Simulation summary

formula; symmetry; case; theory; remark; result
HfZrO4; Pc; W on Hf's site next to interstitial H, polar orthorhombic phase, Hf and Zr in alternate (001) planes, charge -2, spin 1/2, about C1 symmetry, nucleus: W with 1 H at 1.71 Å, 6 O at 2.06 to 2.29 Å and 1 Zr at 2.91 Å, part of the defect and with the most spin; HSE06 hybrid DFT; -; "Voronoi spin population of the atom 0.790 electrons; N_s↑ − N_s↓ in the atom's PAW sphere 0.055 electrons; PAW-sphere p spin population of the atom 0.002 electrons; d contribution to the site's PAW-sphere spin magnetisation 0.750 electrons"
zinc-blende carborundum; -; Si-site Pt (Pt_Si), 3C polytype, charge +1, spin 1/2, about C1 symmetry, nucleus: Si with 4 C at 1.86 to 1.88 Å, 3.12 Å from the atom with the most spin; HSE06 hybrid DFT; -; "Voronoi spin population of the atom 0.016 electrons; N_s↑ − N_s↓ in the atom's PAW sphere -0.001 electrons; PAW-sphere p spin population of the atom -0.004 electrons; d contribution to the site's PAW-sphere spin magnetisation 0.010 electrons"
polar orthorhombic hafnium dioxide; Pca2₁; La-F pair (La_Hf–F_O), charge +1, spin 1/2, on the O site with 3 Hf at a mean 2.10 Å, about C1 symmetry, nucleus: F with 2 Hf at 2.11 to 2.18 Å and 1 La at 2.46 Å, part of the defect, 3.41 Å from the atom with the most spin; HSE06 hybrid DFT; "a lower, rearranged state exists; the electron may be partly the host's own"; Voronoi spin population of the atom 0.000 electrons
monoclinic ZrO2; P21/c; Cl on O's site next to Ga on Zr's site, charge -1, spin 1/2, on the O site with 3 Zr at a mean 2.09 Å, about C1 symmetry, nucleus: Zr with 6 O at 2.12 to 2.29 Å and 1 Cl at 2.51 Å, with the most spin; PBEsol on HSE06 geometries; this charge is never the stable one; Voronoi spin population of the atom 0.270 electrons